compound  space group  system  theory  remark  enthalpy of formation [eV atom⁻¹]  observed
Mg2CdSn2S5  I4/mmm  -  PET-OMat-S (machine-learned potential)  -  -0.8  -
BaCaZr2O6  Imm2  -  MACE-MPA-0 (machine-learned potential)  -  -3.4  -
TaHfWC3  Imm2  -  r²SCAN  doubtful: it includes the strain energy of another functional's geometry  -0.6  -
Mg2GeSnO6  Cc  -  MS2  doubtful: it includes the strain energy of another functional's geometry  -2.0  -
Cs6OCl4  R-3c  -  LDA  doubtful: it includes the strain energy of another functional's geometry  -2.1  -
AlTaCo6  P4/mmm  -  r²SCAN  doubtful: it includes the strain energy of another functional's geometry  -0.1  -
Re2S3Se  P3m1  -  LAK  doubtful: it includes the strain energy of another functional's geometry  -0.2  -
BaSnTi2O6  P4/mmm  -  LDA  doubtful: it includes the strain energy of another functional's geometry  -3.0  -
BaPbHf2O6  Pmm2  -  rSCAN  doubtful: it includes the strain energy of another functional's geometry  -3.2  -
Ga3Sn  Cm  -  r²SCAN  -  0.1  -
orthorhombic NiGe  Pnma  -  LAK  doubtful: it includes the strain energy of another functional's geometry  -0.1  -
tantalum monocarbide  P63/mmc  started as wurtzite  r²SCAN+rVV10  -  -0.6  TaC (Fm-3m): formation enthalpy -142.7 kJ/mol (298.15 K)
Ga2AlSb3  P3m1  -  PBEsol  -  -0.1  -
HgMnS2  P3m1  -  LDA  not the ground state  -0.4  -
Ti2NbN3  P-3m1  -  PBE  doubtful: it includes the strain energy of another functional's geometry  -1.5  -
Ge3S2Se  P2/m  -  r²SCAN  doubtful: it includes the strain energy of another functional's geometry  -0.1  -
CsSb2Se6  Fd-3m  -  SevenNet-0 (machine-learned potential)  -  -0.2  -
HgMg2Se3  P-3m1  -  RPBE  -  -0.7  -
KZnAs  P63/mmc  -  SevenNet-l3i5 (machine-learned potential)  -  -0.5  -
LiInOTe  Pmm2  -  PBEsol  doubtful: it includes the strain energy of another functional's geometry  -0.9  -
RhCo  P3m1  -  MACE-MPA-0 (machine-learned potential)  -  0.1  -
Tl3IrF6  Fm-3m  -  PBEsol  doubtful: it includes the strain energy of another functional's geometry  -1.5  -
Na4Mn7CoO16  P2/m  -  PBE+U  -  -1.9  -
FeCo2Ni3  C2/m  -  MACE-MPA-0 (machine-learned potential)  -  0.0  -